First-principles data

Crystal & Space group & Method & Remark & E_form [eV/atom] \\
\hline
TiV2CN2 & I4/mmm & r²SCAN & doubtful: it includes the strain energy of another functional's geometry & -1.11 \\